Computed values

Cs₂SeO₃ (space group P3̄m1) (temperature: 300) was studied in Boltzmann equation in PET-MAD, on a structure that the potential relaxed and DFT didn't, where its mean width of the phonons, as a share of their frequency, at 300 K by the Boltzmann equation in a learned potential equals 43.00 %.

Within Boltzmann equation in PET-OMat, on a structure that the potential relaxed and DFT didn't, CeHf7O16 (space group C2) (temperature: 300) is found to have a share of the lattice thermal conductivity that is tunnelling between modes at 300 K by the Boltzmann equation in a learned potential of 8.50 %, a share of the heat-carrying phonons' scattering that is by four-phonon collisions at 300 K by the Boltzmann equation in a learned potential of 3.7 %, a free path beyond which half of the heat is carried at 300 K by the Boltzmann equation in a learned potential of 38.5 nm, a lattice thermal conductivity along a at 300 K by the Boltzmann equation in a learned potential of 7.60 W/(m K), a lattice thermal conductivity along b at 300 K by the Boltzmann equation in a learned potential of 5.09 W/(m K) and a lattice thermal conductivity along c at 300 K by the Boltzmann equation in a learned potential of 7.12 W/(m K).

Be₄Si₁₁H₂₁ (space group P1̄) was studied in r²SCAN with independent particles and HSE06's gap, where its Abbe number equals 10.9 and its electronic permittivity by independent particles equals 3.87.

PbTi₂GeO₆ (space group R3) was studied in r²SCAN, for one domain at 0 K, where its size of the longitudinal piezoelectric coefficient d along c equals 38.0 pC/N.